DFT results

Crystal, Space group, System, Method, Average carrier speed at the Fermi level [×10⁵ m/s]
Y2Ni2In, "P4/mbm, no. 127", r2SCAN-relaxed structure, LAK, 4.44
AlB2-type yttrium diboride, -, r2SCAN-relaxed structure, HSE06 hybrid DFT, 7.64
LuNiSn, Pnma, "r2SCAN structure, axes b < a < c", GGA-PBEsol, 4.83
YMoC2, "Pnma, no. 62", "r2SCAN cell and atomic positions, with c > a > b", HSE06 hybrid DFT, 5.30
HfSiSe, P4/nmm, r2SCAN structure, GGA-PBEsol, 7.54
antiperovskite Sc3SnC, -, r2SCAN-relaxed structure, r2SCAN + spin-orbit coupling, 3.63
MoNiP8, P-31c, r2SCAN structure, GGA-PBEsol, 2.84
ZrNiP2, "P4/nmm, no. 129", r2SCAN-relaxed structure, r2SCAN meta-GGA, 6.24
YPd, "Cmcm, no. 63", "relaxed using the r2SCAN functional, a the shortest axis and b the longest", r2SCAN meta-GGA, 5.77
Heusler LiRhGa2, -, r2SCAN-relaxed structure, LAK, 9.76
MoPt2Si3, "Pmc21, no. 26", "relaxed using the r2SCAN functional, a the shortest axis and b the longest", GGA-PBEsol, 6.16
ScPdSn, "P-62c, no. 190", r2SCAN-relaxed structure, GGA-PBEsol, 2.97
C15 LuRh2, Fd-3m, r2SCAN structure, LAK, 4.63
La3Pd4Ge4, "Immm, no. 71", "relaxed using the r2SCAN functional, a the shortest axis and c the longest", LAK, 4.35
LuAuAl, "P-62m, no. 189", r2SCAN-relaxed structure, r2SCAN meta-GGA, 5.44
Ti6Si2B, "P-62m, no. 189", r2SCAN-relaxed structure, r2SCAN meta-GGA, 3.21